* Zn3MnS4 [I-42m]: hybrid DFT (HSE06) calculated bandgap 3.3 eV